crystal & symmetry & case & functional & remark & E$_{surf}$ [J m-2] & experimental value \\
\hline
MgCdZn2Te4 & Cm & (010) surface, 4.5 Å film & PBE & - & 0.19 & - \\
(010)-oriented HfWO$_{4}$ surface & Cmmm & film 10.5 angstroms in thickness & PET-OMAD-S (machine-learned potential) & - & 1.12 & - \\
(11$\bar{2}$0)-oriented Cd$_{2}$HgZn$_{2}$S$_{5}$ surface & R3m & film 8.0 angstroms in thickness & r2SCAN & - & 0.35 & - \\
Co2PtAl & Pmmm & (110) surface, 6.4 Å film & PET-OMat-S (machine-learned potential) & - & 1.48 & - \\
(11$\bar{2}$0)-oriented Cd$_{2}$AsCl surface & P3m1 & film 6.6 angstroms in thickness & PBEsol & - & 0.20 & - \\
NiCu2 & Fm-3m & (110) surface, 9.4 Å film & EAM (force field) & - & 1.96 & - \\
(110)-oriented chalcopyrite silver aluminium diselenide surface & I$\bar{4}$2d & film 6.3 angstroms in thickness & PBEsol & - & 0.38 & - \\
(110)-oriented CsK$_{3}$ surface & P4/mmm & film 7.6 angstroms in thickness & PET-MAD-S 1.6 (machine-learned potential) & - & 0.08 & - \\
CaBGeP & P4/nmm & (100) surface, 10.0 Å film & PBEsol & - & 0.75 & - \\
(110)-oriented cubic gallium monophosphide surface & - & film 5.8 angstroms in thickness & PBE & - & 0.79 & surface energy = 0.94 J/m² ((110) face, fracture energy, fracture experiments) \\
(001)-oriented Cu2Sb-type manganese aluminum germanide surface & P4/nmm & film 5.8 angstroms in thickness & r2SCAN & doubtful: it includes the strain energy of another functional's geometry & 1.19 & - \\
(10$\bar{1}$0)-oriented CoPd surface & R$\bar{3}$m & film 5.3 angstroms in thickness & PBEsol & - & 2.07 & - \\